With HSE06, we obtain for neutral antisite vanadium on the antimony sublattice in Hf6VSb2 [P31m, #157] (27-atom simulation cell, with respect to the elemental phases) (remark: doubtful: it includes the strain energy of another functional's geometry) a formation energy of 3.04 eV.
Calculations on Cd substituting for W in WB [C2/c] (1 in 14) with GAM yield a density of states within about 0.4 eV of the Fermi level of 0.371 states/eV per atom.
With LDA, we obtain for Mg2Y3Sc(101) [P4/mmm, #123] (film thickness 10.4 Å) (remark: doubtful: it includes the strain energy of another functional's geometry) a surface energy of 1.17 J/m2.
Calculations on P_N in Sc3AlN2 [P6_3/mmc, #194] (sublattice concentration 1/16) with r²SCAN yield a density of states within about 0.4 eV of the Fermi level of 0.328 states/eV per atom.
With r²SCAN, we obtain for NaLi3H12Si8O24 [P1, #1] a formation energy of -2.19 eV/atom.
Calculations on a (100) film of YCu2Si2 (approx. thickness 8 Å, Au instead of the outermost Cu) with OFR2 yield a work function of 4.33 eV.
Calculations on Rh substituting for Fe (next to 4 Fe and 4 Ge) in Fe2CoGe [F-43m] (1 in 16) with SOGGA (remark: doubtful: it includes the strain energy of another functional's geometry) yield a substitution energy of -0.23 eV.
With TASK, we obtain for CdAs2 [P21/c] a calculated band gap of 0.68 eV. In the lab, CdAs2 (I4122) shows a band gap of 1.0 eV (approximate value, crystalline).